Task: estimate the r²SCAN+rVV10 result for the reaction SiMe3(NEt2) → SiMe3* + NEt2* (SiMe3(NEt2) = (diethylamino)trimethylsilane) on bare W(110) (1.13 nm² cell).
Answer: q_B(reacting Si, TS) from Bader charge analysis 2.34 e and q_B(reacting N, TS) from Bader charge analysis -1.33 e

Q: What does r²SCAN+rVV10 give for the reaction AsH* → As* + H* (decomposition of an adsorbed fragment; the group's H moves to a surface Si atom that is three or more bonds from its site) bridging neighbouring atoms of two dimers in one row (Si and Si) on otherwise clean Si(001)-2×1 (2.36 nm² cell) (remark: the path was followed in a higher electronic state; the reference surface relaxed to a lower form)?
A: The change in the calculated reaction energy on including ZPE is 0.02 eV.

Q: What does r²SCAN+rVV10 give for the reaction O-Zr(NMe2)3* + H → O-Zr(NMe2)2* + HNMe2 (ligand's removal by a hydrogen atom; following O-H* + Zr(NMe2)4 → O-Zr(NMe2)3* + HNMe2; the grafted Zr is bonded to one O and one OH of the surface) on α-cristobalite SiO2(101) with 4.9 single silanols per nm² (1.63 nm² cell) (remark: other bonds change too)?
A: The ΔE_ZPE of the overall reaction, from separated reactants to separated products is 0.31 eV.

Q: What does r²SCAN+rVV10 give for a Cl atom (in Cl4Ta; bonded to Ta) of the adsorbed product of the step TaCl5 → TaCl4* + Cl* on clean (111) surface of iridium (at a coverage of 0.98/nm²) (remark: the product may have lower forms)?
A: The r(Cl-Ta) is 2.29 Å and the vertical position with respect to the top non-H surface atom prior to adsorption is 3.8 Å.

Q: What does PBE0-D3(BJ) give for gaseous SiCl3(NEt2)?
A: The shortest Si–Cl bond distance between the central atom and a ligand is 2.034 Å, the longest silicon-chlorine distance from centre to ligand is 2.049 Å, the Si-N internuclear separation (center-ligand) is 1.681 Å, the IAO net atomic charge on the central silicon atom is 1.22 e and the net atomic charge of the central silicon atom by Bader partitioning is 3.01 e.

Q: What does scalar-relativistic LDA give for an isolated system of two neutral molybdenum atoms (lowest-energy electronic solution found, vs. two non-interacting atoms) (remark: not checked against measurements)?
A: The E_int at R = 1.3 Å is 29.80 eV, the E_int at R = 1.4 Å is 13.60 eV, the E_int at R = 1.5 Å is 3.944 eV, the E_int at R = 1.6 Å is -1.566 eV, the E_int at R = 1.8 Å is -5.758 eV and the E_int at R = 2 Å is -5.804 eV.

Q: What does r²SCAN+rVV10 on rev-vdW-DF2 geometries give for an ordered monolayer of the phosphonic acid C6H7O3P (R-PO(OH)2 → RPO3* + H2, R = phenyl) on (100) face of bare copper (packing density 3.94 molecules/nm², 2 per supercell) (remark: this kind of calculation missed its lab check; such changes were mostly too negative)?
A: The work function shift relative to the uncoated surface is -0.19 eV.

Q: What does PBE0-D3(BJ)//ωB97X-D3(BJ) give for the gas-phase dissociative electron attachment e⁻ + Ru(CO)2(CNMe) → Ru(CO)2⁻ + CNMe (CNMe: methyl isocyanide) (remark: not checked against measurements)?
A: The thermochemical onset at 0 K is 0.59 eV.

Task: estimate the ωB97M-V//PBE0-D3(BJ) result for the gas-phase reaction Si(NMe2) → Si + NMe2 (remark: not checked against measurements).
Answer: bond dissociation enthalpy, ΔH_298 385.6 kJ/mol, Δ_rG (298 K, 1 bar) 343 kJ/mol, Δ_rG (500 K, 1 bar) 314 kJ/mol and Δ_rG (700 K, 1 bar) 285 kJ/mol

Task: estimate the r²SCAN-D4//PBE0-D3(BJ) result for gaseous Fe(OAc)3.
Answer: energy of the quartet relative to the sextet 74.9 kJ/mol and energy of the doublet relative to the sextet 46.8 kJ/mol

Q: What does HSE06 + one-dimensional multiphonon theory give for N on O's site in InGaZnO4 (P2/m) (with its cations ordered, on the O site with 3 In + 1 Zn neighbours at a mean 2.12 Å, net spin 1 μB at charge +4 and 2 μB at charge +3, in a metastable form at charge +3) (remark: it has rearranged away from the named sites; one charge is never the lowest (negative U); an unsure charge correction; from an extrapolated curve; near or past the s-wave limit, so it only shows fast capture; such values missed their lab check badly, and real capture can be far faster)?
A: The direct MPE electron capture cross section at room temperature (initial charge +4) is 1.4e-11 cm², the direct MPE electron capture cross section at 150 K (initial charge +4) is 2.9e-11 cm², the direct MPE electron capture cross section at 450 K (initial charge +4) is 9.1e-12 cm², the direct multiphonon electron capture coefficient at room temperature for the defect in charge state +4 is 0.00033 cm³/s and the thermal activation energy of σ_n near 300 K, electron capture at q = +4 is -0.03 eV.

Task: estimate the HSE06 ΔSCF on r²SCAN geometries result for an O atom (neighbours Ga at 1.84 Å (which has 4 O), Ga at 1.84 Å (4 O), Zn at 1.96 Å (4 O)) in Ga-Zn-O in the amorphous phase (Ga:Zn at. ratio 1:2) (no defects, quench #1) (remark: not checked against measurements; a learned potential made the glass).
Answer: O 1s core-level binding energy shift relative to the O average in the defect-free film 0.21 eV

Q: What does HSE give for a Si vacancy near the interface of SiO2 on Si(001) under 1.5% biaxial compression (2.1 Å into the Si from interface 1, at a site bonded to 4 Si) (remark: one site in one model; one charge is only metastable; not converged with the cell's size; this method missed its lab check)?
A: The charge transition level above the Si VBM for +2 → +1, at the fixed geometry of the initial charge state is 0.01 eV, the relaxation energy after the vertical transition from charge +2 to +1 is 0.15 eV and the configuration coordinate displacement ΔQ for the +2/+1 transition is 2.0 amu^½ Å.

Task: estimate the r²SCAN+rVV10 on rescaled rev-vdW-DF2 geometries result for substitutional Ti at the Ir site 0.6 Å below the Si-terminated IrSi(011) surface (shortest axis b, longest axis c) (remark: the same calculation in rev-vdW-DF2 missed its lab check on pure metals).
Answer: reaction energy ΔE for host + Ti(s) → Ti-substituted host + Ir(s) 0.22 eV and ΔE_seg (this site minus the equivalent site at 3.5 Å depth) 0.31 eV

Task: estimate the r²SCAN result for the N_O defect in a-In-Ga-Zn-O with a cation ratio of In:Ga:Zn = 2:1:1 (O site originally coordinated by Ga (1.84 Å), Zn (1.86 Å) and In (2.14 Å), E_F at the CBM, referenced to ½N₂ and ½O₂) (remark: a learned potential made the glass; not checked against measurements, and a related check on crystals missed; one site in one model; includes a lasting rearrangement of the glass).
Answer: E_f (q = +1) 4.72 eV

Task: estimate the r²SCAN result for a Li interstitial defect in zinc-blende BP (in the q = +1 charge state).
Answer: isotropic on-site force constant of Li 10.2 eV/Å²

Task: estimate the PBE0-D3(BJ)//ωB97X-D3(BJ) result for the gas-phase dissociative ionization e⁻ + WO(NH2)2 → WO(NH2) + NH2⁺ + 2 e⁻ (remark: not checked against measurements).
Answer: thermochemical onset at 0 K 15.52 eV

Task: estimate the transition-state theory on optB88-vdW//r²SCAN+rVV10 result for H2 adsorbed on a full inhibitor layer of 3-hexyne (bound by hexyne + H* → C6H11*; 2.5 per nm²) on amorphous HfO2 with 6.7 OH per nm² (1.19 nm² cell, gas at 10 Pa) (remark: r2SCAN+rVV10 missed its lab check on layers' densities and losses; one patch of a glass that a learned potential made).
Answer: lg θ_eq for molecular adsorption at 250 °C, with no reactions considered -8.4

Task: estimate the transition-state theory on ωB97M(2)//PBE0-D3(BJ) result for the gas-phase reaction SiH2I2 + NH3 → SiH2I(NH2) + HI (remark: not checked against measurements; the barrier from the reactants' complex may be much higher).
Answer: lg(k′/s⁻¹) at 200 °C and 100 Pa coreactant partial pressure, pseudo-first-order 0.5, lg(k′/s⁻¹) at 300 °C and 100 Pa coreactant partial pressure, pseudo-first-order 0.9 and lg(k′/s⁻¹) at 400 °C and 100 Pa coreactant partial pressure, pseudo-first-order 1.2

Task: estimate the harmonic transition-state theory on RPBE//rev-vdW-DF2 result for the reaction SiIN(C(CH3)(NCH3))(CH3)* → SiN(C(CH3)(NCH3))(CH3)* + I* on Sc/Si-terminated ScSi(010) (axes c < a < b) (remark: the program warned about an electronic state; the barrier may be far too high, as the path may not begin at the reactant's lowest pose).
Answer: log10 k_fwd (s⁻¹) at 200 °C -2.0, log10 k_fwd (s⁻¹) at 300 °C 0.5, log10 k_fwd (s⁻¹) at 400 °C 2.2 and log10 of the reverse rate coefficient in s⁻¹ per surface site at 300 °C, for unit coverages of the reacting species -14.1

Q: What does r²SCAN with half a core hole give for the mean spectrum of 8 random O atoms in amorphous In-Ga-Zn oxide (In:Ga:Zn = 4:2:3) (defect-free, quenched sample 2, 1 eV broadening, energy scale calibrated to ZnO's measured peak) (remark: such values missed their lab check; a learned potential made the glass)?
A: The O K-edge absorption threshold (taken at a cross-section of 0.25 Mb) is 531.47 eV, the center of gravity of the O K-edge absorption from 528 to 548 eV is 538.67 eV, the photon energy of the 1st of 2 absorption maxima at the oxygen K edge is 536.8 eV and the energy position of oxygen K-edge XANES peak 2 of 2 is 538.7 eV.

Q: What does LDA give for wurtzite Al₀.₇₅Sc₀.₂₅N with charge-compensating vacancies on 2.08% of cation sites and 2.08% of N sites (fully relaxed Al₃₅Sc₁₂N₄₇ supercell, one special quasi-random structure)?
A: The unit-cell edge length a is 3.217 Å and the unit-cell edge c is 4.902 Å.

Q: What does r²SCAN+rVV10 give for a surface N atom (bonded to 2 Si, and to In of the adsorbate; 0.3 Å below the adsorbate-free surface's top heavy atom; one of 3 alike) beside reacted InMe3 (split into In (on N) and 3 × CH3 (on Si)) on bare (0001) β-Si₃N₄ (at a coverage of 0.67/nm²) (remark: the surface is metastable, as it has a lower form; other products may be lower)?
A: The smallest bonded N–Si distance is 1.71 Å, the N-Si bond length (max) is 1.72 Å and the nitrogen–indium bond distance to the adsorbate is 2.15 Å.

Q: What does RPBE on rescaled r²SCAN geometries give for a free-standing (111) nanofilm (thickness 0.92 nm) of CoSi₂ (Fm3̄m) (9-atomic-layer slab, both surfaces Si-terminated, unrelaxed spacing of 0.77 Å to the subsurface Co layer, T = 300 K, transport along [12̄1]) (remark: not checked against measurements)?
A: The width-normalized ballistic conductance at ΔE_F = -0.2 eV is 12.4 G₀/nm, the width-normalized ballistic conductance at ΔE_F = -0.1 eV is 12.6 G₀/nm, the width-normalized ballistic conductance at ΔE_F = +0.1 eV is 9.68 G₀/nm and the width-normalized ballistic conductance at ΔE_F = +0.2 eV is 7.74 G₀/nm.